Simulation summary

| formula | system | functional | remark | minimum energy thermochemically required for the reaction at 0 K [eV] |
|---|---|---|---|---|
| gas-phase dissociative electron attachment e⁻ + (SiMe2OMe)2O → CH3Si(O)(CH3)OSi(CH3)2OCH3 + CH3⁻ | parent molecule: 1,3-dimethoxytetramethyldisiloxane | ωB97M-V//ωB97X-D3(BJ) | not checked against measurements | 3.92 |
| gas-phase dissociative electron attachment e⁻ + HfCp(NH2) → HfCp⁻ + NH2 | - | CCSD(T)//ωB97X-D3(BJ) | not checked against measurements; spin-contaminated | 3.99 |
| the gas-phase dissociative electron attachment e⁻ + HfCl3(NH2) → HfCl3 + NH2⁻ | - | CCSD(T)//ωB97X-D3(BJ) | not checked against measurements | 3.90 |
| the gas-phase dissociative ionization e⁻ + SiH(OEt)2 → Si(OEt)2 + H⁺ + 2 e⁻ | - | PBE0-D3(BJ)//ωB97X-D3(BJ) | not checked against measurements | 15.42 |